Calculated properties

| compound | space group | system | functional | largest on-site spin moment [Bohr magnetons] |
|---|---|---|---|---|
| O6 Ru1 Sr2 Zn1 | C2/m | Na substitutional on Sr (Na_Sr), 1 in every 8 substituted | PBEsol | 0.914 |